Simulation summary

Task: estimate the SCAN+rVV10 result for Li1 Se2 Ti1 (space group P3̄m1) (pressurized to 4 GPa).
Answer: calculated band gap 0.00 eV

Q: What does SevenNet-l3i5 (machine-learned potential) give for ordered Sc₄CNSe₁.₅S₀.₅ (space group C2/m) (-4.5% (001) biaxial strain)?
A: The volume is 14.9 Å³ per atom.

Task: estimate the rev-vdW-DF2 result for ordered Ge₀.₅Sn₀.₅STe (space group P3̄m1).
Answer: formation energy -0.11 eV per atom

Q: What does PBEsol give for Ge7 S1 Se5 Te1 (space group R3m) (remark: doubtful: it relaxed to a cell whose proportions differ from the given one's by over 8%)?
A: The formation energy is -0.22 eV per atom.

Q: What does r2SCAN give for Se1 Te1 Zr1 (space group I2₁2₁2₁) (under uniaxial strain of +0.5% in the [010] direction)?
A: The volume is 38.1 Å³ per atom.

Q: What does optB88-vdW give for Ir1 Rb4 S4 (space group C2/m) (remark: not the ground state)?
A: The density of states within about 0.2 eV of the Fermi level is 0.446 states/eV per atom, the spin polarisation near the Fermi level is -81.92 % and the largest spin moment on one atom is 1.351 μB.

Task: estimate the PET-OMat-S (machine-learned potential) result for Au1 Bi1 Se3 Sr1 (space group P2₁/m).
Answer: bulk modulus 38 GPa

Task: estimate the r²SCAN+SOC result for Al1 Ta5 (space group C2/m) (pressurized to 9 GPa).
Answer: calculated band gap 0.00 eV

Q: What does evGW@r²SCAN give for ordered In₂Si₁.₅Ge₀.₅O₇ (space group R3̄m)?
A: The calculated smallest direct gap is 4.521 eV and the median energy of the optical transitions is 13.11 eV.

Q: What does r2SCAN give for ordered SnS₀.₅Se₀.₂₅Te₀.₂₅ (space group R3m) (remark: doubtful: the gap is so narrow that the bands may be inverted)?
A: The hole mass (harmonic mean over directions) is 0.232 m_e.

Q: What does SOGGA give for Mo3InC2 (space group P63/mmc)?
A: The volume is 12.9 Å³ per atom.

Q: What does PBEsol give for Pd2 Si3 (space group P4̄c2)?
A: The volume is 15.1 Å³ per atom.